RPBE ΔSCF on r²SCAN+rVV10 geometries predicts that a surface Ta atom (bonded to 3 N, and to Ru of the adsorbate; level with the adsorbate-free surface's top heavy atom; one of 3 alike) beside reacted RuO4 (split into Ru (on Ta) and 4 × O (on Ta)) on bare θ-TaN(0001), ending in Ta (1.12 nm⁻² coverage) (remark: its lab check passed, but had no case like this; the surface is metastable, as it has a lower form; other products may be lower) has a core-level Ta 4f7/2 binding-energy shift (relative to the substrate's own line) of -0.59 eV.